Formula & Symmetry & System & Theory & Remark & Result & measured \\
\hline
O4TiZr & Cmmm & biaxial ε_∥ = +1%, (001) plane & r2SCAN & doubtful & average electron effective mass 0.91 m₀ & - \\
layered hexagonal NSc & - & - & GW (G₀W₀@PBE) & - & computed bandgap 1.6 eV & NSc (Fm-3m): band gap = 0.9 eV \\